{"formula": "TaN(10−10) (tungsten carbide structure)–Pb(001) interface", "xc": "r2SCAN+rVV10", "work of separation [J m⁻²]": 0.78, "adhesion work (no more than twice the surface energy of the metal) [J m⁻²]": 0.78, "Young–Dupré contact angle [degrees]": 48, "interfacial spacing d [angstrom]": 2.55}
{"formula": "SnO(001) (litharge type)–Co(0001) interface", "xc": "r2SCAN+rVV10", "remark": "this method failed its lab check", "work of separation [J m⁻²]": 1.53, "adhesion work (no more than twice the surface energy of the metal) [J m⁻²]": 1.53, "Young–Dupré contact angle [degrees]": 114}
{"formula": "YAlO3(001) (orthorhombic perovskite type)–Au(001) interface", "xc": "r2SCAN+rVV10", "remark": "this method failed a lab check: a work of adhesion's change between two substrates", "work of separation [J m⁻²]": 1.02, "adhesion work (no more than twice the surface energy of the metal) [J m⁻²]": 1.02, "Young–Dupré contact angle [degrees]": 105}
{"formula": "PdCoO2(0001) (R-3m) deposited on ZrS3(001) (P21/m)", "xc": "r2SCAN+rVV10", "remark": "this method failed a lab check: work of separation", "work of separation [J m⁻²]": 2.49}
{"formula": "Fd-3m ScNi2(100) on P21/m NbSe3(001)", "xc": "r2SCAN+rVV10", "work of separation [J m⁻²]": 2.55, "minimum atom–atom distance between film and substrate [angstrom]": 2.30, "work function difference (film minus the substrate) [eV]": -1.47}
{"formula": "WS2(0001) (P63/mmc) deposited on TiO2(101) (P42/mnm)", "xc": "r2SCAN+rVV10", "work of separation [J m⁻²]": 0.37, "minimum atom–atom distance between film and substrate [angstrom]": 3.00, "dipole-induced potential shift at the interface [eV]": -0.22}
{"formula": "ZrGe(001) (Pnma) deposited on YCuS2(101) (Pnma)", "xc": "r2SCAN+rVV10", "remark": "this method failed a lab check: work of separation", "work of separation [J m⁻²]": 1.39}
{"formula": "VTc(110) (Pm-3m) deposited on WB(112) (I41/amd)", "xc": "r2SCAN+rVV10", "work of separation [J m⁻²]": 5.51, "minimum atom–atom distance between film and substrate [angstrom]": 2.19, "work function difference (film minus the substrate) [eV]": -0.07}
{"formula": "IrSi(010) (MnP type)–Fe(110) interface", "xc": "r2SCAN+rVV10", "work of separation [J m⁻²]": 4.44, "adhesion work (no more than twice the surface energy of the metal) [J m⁻²]": 4.44, "Young–Dupré contact angle [degrees]": 56, "interfacial spacing d [angstrom]": 1.97}
{"formula": "ZrN(110) (rock salt type)–Bi(0001) interface", "xc": "r2SCAN+rVV10", "work of separation [J m⁻²]": 1.24, "adhesion work (no more than twice the surface energy of the metal) [J m⁻²]": 0.62, "Young–Dupré contact angle [degrees]": 0, "interfacial spacing d [angstrom]": 2.62}
{"formula": "RhSi(110) (P213) deposited on InGaAs2(112) (P-4m2) [zincblende (110)]", "xc": "r2SCAN+rVV10", "remark": "this method failed a lab check: work of separation", "work of separation [J m⁻²]": 1.31}
{"formula": "Cc Cu2SnS3(010) on P21/c LaTaO4(001)", "xc": "r2SCAN+rVV10", "work of separation [J m⁻²]": 0.97, "minimum atom–atom distance between film and substrate [angstrom]": 2.01, "dipole-induced potential shift at the interface [eV]": 2.03}
{"formula": "Pm-3m HfRu(111) on R-3m RbDyS2(10-14)", "xc": "r2SCAN+rVV10", "remark": "this method failed a lab check: work of separation", "work of separation [J m⁻²]": 1.63}
{"formula": "CuAu(101) on NiSi2(111) (fluorite structure)", "xc": "r2SCAN+rVV10", "work of separation [J m⁻²]": 2.50, "adhesion work (no more than twice the surface energy of the metal) [J m⁻²]": 2.50, "interfacial spacing d [angstrom]": 1.84}
{"formula": "PtCoO2(01−12) (delafossite type)–Ni(111) interface", "xc": "r2SCAN+rVV10", "work of separation [J m⁻²]": 2.77, "adhesion work (no more than twice the surface energy of the metal) [J m⁻²]": 2.77, "Young–Dupré contact angle [degrees]": 83, "interfacial spacing d [angstrom]": 1.76}
{"formula": "HfN(100) (Fm-3m) deposited on MoO2(10-1) (P21/c)", "xc": "r2SCAN+rVV10", "work of separation [J m⁻²]": 2.28, "minimum atom–atom distance between film and substrate [angstrom]": 1.99, "work function difference (film minus the substrate) [eV]": -2.60}
{"formula": "F-43m InAs(100) on P4/nmm ThOS(001)", "xc": "r2SCAN+rVV10", "work of separation [J m⁻²]": 0.32, "minimum atom–atom distance between film and substrate [angstrom]": 2.83, "dipole-induced potential shift at the interface [eV]": -0.14}
{"formula": "I4/mmm Bi2O2Se(101) on I4/mmm Ba2PbO4(001)", "xc": "r2SCAN+rVV10", "work of separation [J m⁻²]": 0.75, "minimum atom–atom distance between film and substrate [angstrom]": 2.29, "dipole-induced potential shift at the interface [eV]": 1.50}
{"formula": "Cr5B3(112) (I4/mcm) deposited on Fe(110) (Im-3m)", "xc": "r2SCAN+rVV10", "work of separation [J m⁻²]": 5.52, "minimum atom–atom distance between film and substrate [angstrom]": 1.95, "work function difference (film minus the substrate) [eV]": 0.18}
{"formula": "YF3(101) (Pnma) deposited on ThCu2P2(0001) (P-3m1)", "xc": "r2SCAN+rVV10", "work of separation [J m⁻²]": 0.56, "minimum atom–atom distance between film and substrate [angstrom]": 2.07, "dipole-induced potential shift at the interface [eV]": -0.29}
{"formula": "ZnGa2Se4(100) (I-4) deposited on AlAs(100) (F-43m)", "xc": "r2SCAN+rVV10", "work of separation [J m⁻²]": 1.15, "minimum atom–atom distance between film and substrate [angstrom]": 2.34, "dipole-induced potential shift at the interface [eV]": -0.20}
{"formula": "I-4 Ni3P(110) on Fm-3m Al(100)", "xc": "r2SCAN+rVV10", "work of separation [J m⁻²]": 2.88, "minimum atom–atom distance between film and substrate [angstrom]": 2.29, "work function difference (film minus the substrate) [eV]": 0.52}
{"formula": "MoB2(01−12) (rhombohedral MoB2 type)–Cu(001) interface", "xc": "r2SCAN+rVV10", "work of separation [J m⁻²]": 3.51, "adhesion work (no more than twice the surface energy of the metal) [J m⁻²]": 3.51, "Young–Dupré contact angle [degrees]": 43, "interfacial spacing d [angstrom]": 1.57}
{"formula": "Nb(110) on Ta2Si(101) (CuAl2 structure)", "xc": "r2SCAN+rVV10", "work of separation [J m⁻²]": 4.50, "adhesion work (no more than twice the surface energy of the metal) [J m⁻²]": 4.50, "Young–Dupré contact angle [degrees]": 36, "interfacial spacing d [angstrom]": 1.90}